Sc$_{2}$Ir$_{3}$PdSi$_{4}$ (scandium iridium palladium silicide) (space group P$\bar{4}$m2, #115) by DFT-PBEsol → ρ$_{calc}$ 9.367 g/cm^3, average nearest-neighbor distance 2.480 Å, lattice parameter a 3.969 Å, c 9.965 Å, average Sc-site bond length (16 nearest neighbors) 3.109 Å